Simulation summary

formula	symmetry	case	theory	result
Bi2Ra3Sr	Immm	-	linear response in PBEsol	electron-phonon coupling constant λ 0.49
Ge2Nd2O7	P2_1/c	temperature: 300	Boltzmann equation in r2SCAN	average lattice thermal conductivity at 300 K (r2SCAN) 2.61 W/m·K; smallest principal value of the lattice thermal conductivity tensor at 300 K from the Boltzmann transport equation with r²SCAN 2.35 W/m·K; κ_ph anisotropy ratio (max/min, 300 K, r2SCAN-BTE) 1.32; average frequency-normalised phonon broadening at 300 K at the r2SCAN level 2.1 %; coherence fraction κ_C/(κ_P + κ_C) at 300 K from r2SCAN BTE calculations 17 %
Al2S2Se	Cc	-	r2SCAN+rVV10, averaged at 300 K	average hole effective mass 1.34 m_0
ClSeTl3	Cmcm	-	r2SCAN+rVV10	hole effective mass in the heaviest direction 0.67 m_0; VB1–VB2 splitting at the VBM 0.59 eV; smallest splitting between the lowest and next conduction bands near the conduction band minimum 0.88 eV; closest approach in energy of the top valence band to the next lower band around the VBM 0.47 eV; average effective mass of the heavier carrier 0.32 m_0
O4Ti3	I4/mmm	compare: mixture	PBE against the same mixture	E(compound) − E(competing-phase mixture) in DFT-PBE 28 meV per atom
B6K	Pm-3m	-	anisotropic Eliashberg theory in PBEsol	superconducting transition temperature from anisotropic Eliashberg theory 11.8 K
GeF2	Pnma	-	DD-r2SCANH with spin-orbit coupling	E_g^dir − E_g (DD-r2SCANH) 0.34 eV
HfSb2Y2Zr	P-4m2	-	r2SCAN	calculated density 7.56 g/cm3; decomposition energy ΔE_d (compound minus competing phases) 41 meV per atom; cohesive energy of the solid 5.13 eV atom⁻¹; D(E_F) 0.72 per eV per atom